| Compound | Symmetry | Case | Functional | Remark | Result |
|---|---|---|---|---|---|
| CaAg2In5 | Immm, No. 71 | lithium incorporated on the silver sublattice (LiAg), substituted fraction x = 1/6 | r2SCAN meta-GGA | - | near-Fermi-level density of states (DOS, window half-width ≈ 0.4 eV) 0.298 states/eV per atom |
| Sr3Au2Sn2Pb2 | Cm, No. 8 | - | HSE06 hybrid DFT | - | V/N 29.8 Å³ per atom |
| Li2RaSnSe4 | I-42m | (100) surface, 3.6 Å film | r2SCAN meta-GGA | - | γ_surf 0.38 J/m² |
| Ba2GeSe4 | P21/m, No. 11 | iron incorporated on the germanium sublattice (FeGe), substituted fraction x = 1/4 | DFT (PBEsol) | - | total spin moment ms of the cell 4 Bohr magnetons; largest on-site spin moment 2.935 Bohr magnetons |
| Os2B3 | P63/mmc | (10-10) surface, 7.6 Å film | DFT-LDA | doubtful: it includes the strain energy of another functional's geometry | γ_surf 2.99 J/m² |
| Sc5BiTe4 | C2/m | P substituting for Te (site 1 of 2), 1 in 12 | PET-OMat-S (machine-learned potential) | - | ΔE_sub -1.58 eV |
| Cu2CdO4 | I41/a, No. 88 | indium incorporated on the cadmium sublattice (InCd), substituted fraction x = 1/4 | r2SCAN+SOC | - | theoretical largest eigenvalue gap in the neighborhood of the Fermi level 0.604 eV; theoretical HOMO-LUMO gap 0.000 eV |
| Sc2BiTe | R-3m | - | r2SCAN meta-GGA | - | V/N 26.4 Å³ per atom |
| MoCr (1 1 0) | Pm-3m, No. 221 | 8.4 Å thick | r2SCAN meta-GGA | - | vacuum work function 4.70 eV |
| YLuO3 (0001) | R-3, No. 148 | 5.0 Å thick | r2SCAN meta-GGA | - | VBM depth below vacuum 3.26 eV |
| ordered Ag2Al0.25Ga0.75 | Cm, No. 8 | - | r2SCAN meta-GGA | - | near-Fermi-level density of states (DOS, window half-width ≈ 0.4 eV) 0.291 states/eV per atom; E_mix (ref. Ag2Al and Ag2Ga, both Cmmm) 3.074 meV/atom |
| VFe2C | Pna21, No. 33 | - | r2SCAN meta-GGA | doubtful | formation energy per atom -0.07 eV/atom |
| La4AgZn3 | P4/mmm, No. 123 | - | r2SCAN meta-GGA | - | cell parameter a 3.786 angstrom; c 14.95 angstrom |
| Heusler ErPd2In | - | neutral indium antisite on the erbium site, 32 atoms per supercell | DFT (PBEsol) | - | spin polarization near EF -68.41 %; total spin moment ms of the cell 18.54 Bohr magnetons; largest on-site spin moment 2.603 Bohr magnetons |
| Sc5Pt4Sn | P4/mmm, No. 123 | zirconium incorporated on the scandium sublattice (ZrSc) (site 3 of 3), substituted fraction x = 1/20 | r2SCAN+SOC | doubtful: it includes the strain energy of another functional's geometry | ΔE_sub 0.59 eV |
| Sr2ScGaO5 | Cm, No. 8 | aluminum incorporated on the gallium sublattice (AlGa), substituted fraction x = 1/4 | HSE06 hybrid DFT | - | theoretical largest eigenvalue gap in the neighborhood of the Fermi level 4.587 eV; theoretical HOMO-LUMO gap 4.587 eV |
| AuNiBi | F-43m, No. 216 | neutral gold-on-bismuth antisite defect (AuBi), periodic cell with 24 atoms | OFR2 | - | near-Fermi-level density of states (DOS, window half-width ≈ 0.4 eV) 0.614 states/eV per atom |
| Mn2Fe2Ni3 | Imm2, No. 44 | - | r2SCAN meta-GGA | - | theoretical E_gap 0.00 eV |
| LaIr2GeP | Cmme, No. 67 | lead incorporated on the germanium sublattice (PbGe), substituted fraction x = 1/6 | PET-MAD-S 1.6 (machine-learned potential) | - | ΔE_sub 1.54 eV |
| YAgSe2 (0 0 1) | P212121, No. 19 | 20.4 Å thick | HSE06 hybrid DFT | - | VBM depth below vacuum 6.38 eV |
| Mn3Sn | P63/mmc | As substituting for Sn, 1 in 6 | PBEsol+DMFT | - | largest persistent d-electron local moment in the paramagnet 2.006 Bohr magnetons; largest instantaneous d-shell magnetic moment 2.679 Bohr magnetons |
| Cu2HgSiSeTe3 | Cm | (010) surface, 4.3 Å film | DFT (PBEsol) | doubtful: the cells may differ in a second way, such as a distortion that only some of them made, so their differences needn't come from the stated change | γ_surf 0.37 J/m² |
| Ti2PtCuAl2 | P-6m2, No. 187 | hafnium incorporated on the titanium sublattice (HfTi), substituted fraction x = 1/16 | r2SCAN+rVV10 | doubtful: the cells may differ in a second way, such as a distortion that only some of them made, so their differences needn't come from the stated change | near-Fermi-level density of states (DOS, window half-width ≈ 0.4 eV) 0.657 states/eV per atom |
| Au2Zn2In | P4/mbm | (100) surface, 3.9 Å film | rev-vdW-DF2 | doubtful: it includes the strain energy of another functional's geometry | γ_surf 0.96 J/m² |
| Zr4Ru | P-1, No. 2 | - | r2SCAN meta-GGA | - | bulk modulus B 113 GPa |
| In7GaAl2P6As4 | C2, No. 5 | - | HSE06 hybrid DFT | - | theoretical E_gap 1.49 eV |
| Hf4Bi5Sb3 | Fmm2 | - | PET-MAD-S 1.6 (machine-learned potential) | - | V/N 25.9 Å³ per atom |
| Sr3Ga3Si2SbO14 | P321, No. 150 | cadmium incorporated on the gallium sublattice (CdGa), substituted fraction x = 1/6 | Hartree-Fock | - | total spin moment ms of the cell 1 Bohr magnetons; largest on-site spin moment 0.369 Bohr magnetons |
| LaNi2Al5 (0 1 0) | Immm, No. 71 | 14.0 Å thick | r2SCAN meta-GGA | - | near-Fermi-level density of states (DOS, window half-width ≈ 0.2 eV) 0.390 states/eV per atom |
| Zn7Al | P-6m2 | neutral Zn vacancy (site 2 of 3), 48-atom cell | r2SCAN meta-GGA | - | near-Fermi-level density of states (DOS, window half-width ≈ 0.4 eV) 0.203 states/eV per atom |
| AuCuSi | F-43m, No. 216 | - | DFT (PBEsol) | - | formation energy per atom -0.02 eV/atom |
| CsK2CdF5 | Immm, No. 71 | neutral fluorine vacancy (VF) (next to 2 Cd), periodic cell with 36 atoms | r2SCAN+rVV10 | - | theoretical largest eigenvalue gap in the neighborhood of the Fermi level 3.140 eV; theoretical HOMO-LUMO gap 0.820 eV |